Computed values

AlGaBAs<sub>3</sub> [Cm, no. 8] by r2SCAN → theoretical density 4.709 g cm⁻³, average nearest-neighbor distance ⟨d<sub>NN</sub>⟩ 2.217 Å, lattice parameter along the a axis 12.62 Å, b-axis length 3.774 Å, cell parameter along the c axis 5.448 Å, lattice parameter β (conventional cell) 115.5 °
FeYKCl<sub>6</sub> [P312, no. 149] by PBEsol → theoretical density 2.568 g cm⁻³, average nearest-neighbor distance ⟨d<sub>NN</sub>⟩ 2.546 Å, lattice parameter along the a axis 6.538 Å, cell parameter along the c axis 6.927 Å, Fe-site bond length averaged over the 6 nearest neighbours 2.452 Å
Cu<sub>4</sub>Co<sub>5</sub> [I4/mmm, no. 139] by r2SCAN → theoretical density 9.049 g cm⁻³, average nearest-neighbor distance ⟨d<sub>NN</sub>⟩ 2.484 Å, lattice parameter along the a axis 7.502 Å, cell parameter along the c axis 3.579 Å, Cu-site bond length averaged over the 12 nearest neighbours 2.513 Å
RuCo<sub>5</sub>Mo<sub>2</sub> [Amm2, no. 38] by PBEsol → theoretical density 10.54 g cm⁻³, average nearest-neighbor distance ⟨d<sub>NN</sub>⟩ 2.489 Å, lattice parameter along the a axis 4.079 Å, b-axis length 5.115 Å, cell parameter along the c axis 8.872 Å, Ru-site bond length averaged over the 12 nearest neighbours 2.546 Å
Co6NbSi4 [P-6m2] by PBEsol → theoretical density 7.427 g cm⁻³, average nearest-neighbor distance ⟨d<sub>NN</sub>⟩ 2.263 Å, lattice parameter along the a axis 6.418 Å, cell parameter along the c axis 3.502 Å, Nb-site bond length averaged over the 12 nearest neighbours 2.813 Å
Sn<sub>2</sub>ZrHf<sub>2</sub>Te<sub>10</sub> [P-3m1, no. 164] by r²SCAN+D3(BJ) → theoretical density 6.856 g cm⁻³, average nearest-neighbor distance ⟨d<sub>NN</sub>⟩ 2.910 Å, lattice parameter along the a axis 4.030 Å, cell parameter along the c axis 33.78 Å, Te-site bond length averaged over the 3 nearest neighbours 2.910 Å
ordered Hf<sub>0.75</sub>Zr<sub>0.25</sub>N [Pm-3m, no. 221] by r2SCAN → theoretical density 12.19 g cm⁻³, average nearest-neighbor distance ⟨d<sub>NN</sub>⟩ 2.265 Å, lattice parameter along the a axis 4.530 Å, Hf-site bond length averaged over the 6 nearest neighbours 2.265 Å
FrHgCu2S2 [C2/m] by PBEsol → theoretical density 6.064 g cm⁻³, average nearest-neighbor distance ⟨d<sub>NN</sub>⟩ 2.470 Å, lattice parameter along the a axis 9.156 Å, b-axis length 5.206 Å, cell parameter along the c axis 7.624 Å, lattice parameter β (conventional cell) 112.1 °
MnHf<sub>6</sub>As<sub>2</sub> [P-62m, no. 189] by r2SCAN → theoretical density 12.46 g cm⁻³, average nearest-neighbor distance ⟨d<sub>NN</sub>⟩ 2.727 Å, lattice parameter along the a axis 7.381 Å, cell parameter along the c axis 3.602 Å, average Hf-site bond length (first coordination sphere) 3.026 Å
Zn<sub>2</sub>AgMgSe<sub>4</sub> [P1, no. 1] by r2SCAN → theoretical density 4.917 g cm⁻³, average nearest-neighbor distance ⟨d<sub>NN</sub>⟩ 2.473 Å, lattice parameter along the a axis 7.065 Å, b-axis length 7.211 Å, cell parameter along the c axis 8.171 Å
ordered Hf<sub>0.25</sub>Zr<sub>0.75</sub>P [P-3m1, no. 164], P-3m1 configuration, 5% heteroatomic pairs by r2SCAN → theoretical density 6.465 g cm⁻³, average nearest-neighbor distance ⟨d<sub>NN</sub>⟩ 2.610 Å, lattice parameter along the a axis 3.697 Å, cell parameter along the c axis 25.00 Å
Mo<sub>4</sub>Se<sub>3</sub> [R-3m, no. 166] by r2SCAN → theoretical density 8.305 g cm⁻³, average nearest-neighbor distance ⟨d<sub>NN</sub>⟩ 2.515 Å, lattice parameter along the a axis 3.190 Å, cell parameter along the c axis 42.25 Å, average Mo-site bond length (first coordination sphere) 2.548 Å
Ag<sub>5</sub>Cr [C2/m, no. 12] by r2SCAN → theoretical density 9.524 g cm⁻³, average nearest-neighbor distance ⟨d<sub>NN</sub>⟩ 2.875 Å, lattice parameter along the a axis 5.036 Å, b-axis length 8.641 Å, cell parameter along the c axis 5.030 Å, lattice parameter β (conventional cell) 109.6 °
AuPd<sub>12</sub>Ge<sub>3</sub> [P4/mmm, no. 123] by r2SCAN → theoretical density 11.67 g cm⁻³, average nearest-neighbor distance ⟨d<sub>NN</sub>⟩ 2.706 Å, lattice parameter along the a axis 3.922 Å, cell parameter along the c axis 15.66 Å, Ge-site bond length averaged over the 12 nearest neighbours 2.757 Å
Ba4Pd2Au [R-3m] by r2SCAN → theoretical density 6.728 g cm⁻³, average nearest-neighbor distance ⟨d<sub>NN</sub>⟩ 3.356 Å, lattice parameter along the a axis 5.489 Å, cell parameter along the c axis 27.21 Å, average Ba-site bond length (first coordination sphere) 3.375 Å
ordered VPtS<sub>3</sub>Te<sub>0.5</sub>Se<sub>0.5</sub> [P1, no. 1] by r²SCAN+D3(BJ) → theoretical density 6.266 g cm⁻³, average nearest-neighbor distance ⟨d<sub>NN</sub>⟩ 2.363 Å, lattice parameter along the a axis 6.598 Å, b-axis length 6.801 Å, cell parameter along the c axis 6.809 Å, average V-site bond length (first coordination sphere) 2.400 Å